Calculated properties

## cubic ZnS, nitrogen in an interstitial position
DFT-HSE06 results
shortest N–S separation, defect charge +1: 1.57 Å
shortest N–S separation, defect charge 0: 1.65 Å
shortest N–S separation, defect charge -1: 1.69 Å